rev-vdW-DF2 predicts that the reaction Hf(CH3)2(Cp)* → Hf(CH3)(Cp)* + CH3* on Si-terminated HfSi(210) (axes b < c < a) has a Hf-C bond length in the transition state (breaking bond) of 3.33 Å, a transition-state imaginary-mode wavenumber with immobile slab atoms, sign dropped of 82 cm^-1, a net QTAIM charge on the adsorbate in the transition state of -0.31 e and a ΔZPE‡ (forward) of -0.06 eV.